compound  symmetry  system  theory  result
Er<sub>2</sub>Cu<sub>9</sub>Ti<sub>12</sub>O<sub>36</sub>  P-3, no. 147  -  r²SCAN+U  volume per atom 10.2 Å^3/atom
inverse trirutile Cr<sub>2</sub>WO<sub>6</sub>  -  start: r²SCAN  spin-polarised G₀W₀@r²SCAN (with PBEsol+U's spin-orbit coupling added)  G0W0 quasiparticle band gap including spin-orbit coupling (r2SCAN starting point) 1.99 eV; conduction band edge spin splitting (r2SCAN+G0W0 with SOC) 0.00 eV; r2SCAN+G0W0+SOC separation between the conduction band edge and the lowest unoccupied d state 0.00 eV
Sc<sub>3</sub>Pd<sub>5</sub>  Cmcm, no. 63  -  r2SCAN meta-GGA  volume per atom 16.9 Å^3/atom
BaLaSi2  Cmcm  -  r2SCAN meta-GGA  volume per atom 29.7 Å^3/atom
Pd<sub>13</sub>Te<sub>2</sub> (40-1)  C2/m, no. 12  -  r2SCAN meta-GGA  E<sub>surf</sub> 1.17 J/m2
Ni3Sn-type Ti<sub>3</sub>In  -  -  r²SCAN+rVV10  theoretical density 5.92 g cm⁻³; energy relative to competing phases 6 meV atom⁻¹; atomisation energy per atom 4.53 eV per atom; DOS(E<sub>F</sub>) 0.55 per eV per atom
1T-PtSe2  P-3m1  -  r2SCAN meta-GGA  ratio of the second-largest to the largest principal plasma energy 1; flat-surface absorptance averaged over the solar spectrum 43 %; light transmittance τ<sub>v</sub> of a layer of thickness 10 nm under daylight illumination 18 %; −ε′/ε″ (633 nm) 0.00; reflectance R at λ = 633 nm 51 %; difference in %R between polarizations (λ = 633 nm) 14 points
bcc As  -  -  Meep, on r²SCAN  contrast of the reticle's dense line/space pattern 92.2 %; mask ΔBF between two pitches 16.0 nm
CuMg<sub>2</sub>InS<sub>4</sub>  Pmn2<sub>1</sub>, no. 31  -  r²SCAN+rVV10, from the elastic constants  polycrystalline longitudinal sound velocity 5.35 km/s; polycrystalline transverse sound velocity 2.56 km/s; elastic Debye temperature 306 K
double perovskite Sr<sub>2</sub>DyTaO<sub>6</sub>  -  -  r²SCANh  volume per atom 14.0 Å^3/atom
YZr<sub>4</sub>N<sub>4</sub>  C2/m, no. 12  -  r2SCAN meta-GGA  theoretical density 6.72 g cm⁻³; energy relative to competing phases 38 meV atom⁻¹; atomisation energy per atom 6.84 eV per atom; DOS(E<sub>F</sub>) 0.44 per eV per atom
ZnAlON  Pmc2<sub>1</sub>, no. 26  -  r²SCAN+rVV10  modulus of rigidity 79 GPa; Young's modulus 205 GPa
ZrNi<sub>3</sub>Ge<sub>2</sub>  Pnma, no. 62  -  r2SCAN meta-GGA  E<sub>f</sub> -0.43 eV per atom
Sr<sub>2</sub>Zn<sub>3</sub>(PO<sub>4</sub>)<sub>2</sub>(TeO<sub>3</sub>)<sub>2</sub> (010)  P2<sub>1</sub>/c, no. 14  -  r2SCAN meta-GGA  E<sub>surf</sub> 0.74 J/m2
Cu<sub>2</sub>In<sub>3</sub>  P-3m1, no. 164  -  DFT (PBEsol)  magnetization M 0.00 μ_B/atom
Zn3SbI3  Pm  carriers: both  HSE06 hybrid DFT  minimum vertical separation between the two lowest conduction bands near the CBM (HSE06) 0.21 eV; minimum vertical separation between the two lowest conduction bands near the CBM (HSE06, up to 5 eV) 0.21 eV; HSE06 hole effective mass along the lightest direction 0.13 m₀; m<sub>h</sub>* in the heaviest direction (HSE06) 1.75 m₀; density of states effective mass of holes calculated with the HSE06 hybrid functional 0.56 m₀; assured hole density-of-states effective mass (HSE06) 0.56 m₀
Ni4SiB  Pnma  -  r2SCAN meta-GGA  E<sub>f</sub> -0.40 eV per atom
RuAs<sub>4</sub>  P2<sub>1</sub>/c, no. 14  -  r2SCAN meta-GGA  volume per atom 19.3 Å^3/atom
La(CN<sub>2</sub>)F  Cmcm, no. 63  -  HSE06 hybrid DFT  computed minimum direct band gap 3.95 eV
Mg<sub>3</sub>SeS<sub>2</sub>  C2/c, no. 15  -  r²SCANh  magnetization M 0.00 μ_B/atom
C15 HfW2  Fd-3m  -  r2SCAN meta-GGA  width of the spectral range with hyperbolic behavior 0.00 eV; CIELAB chroma 3; L* 81; a* (CIE 1976 L*a*b*) 1; b* -3; minimum ħω_p over polarizations 4.62 eV
K<sub>2</sub>MgSnTe<sub>4</sub>  I-42m, no. 121  -  HSE06 hybrid DFT  volume per atom 35.0 Å^3/atom
Zr<sub>2</sub>ZnC  Cmcm, no. 63  -  phonons alone in r²SCAN, at 300 K  electron MFP at 300 K (r²SCAN, incl. SOC correction if any) 6.5 nm; phonon contribution to the electrical resistivity at 300 K 32.82 uOhm cm
Al6C3N2  R-3m  -  Boltzmann equation in r²SCAN  r2SCAN BTE coherent share of κ<sub>lat</sub> at 300 K 0.88 %; average phonon broadening relative to mode frequency at 300 K from the BTE with the r2SCAN functional 0.74 %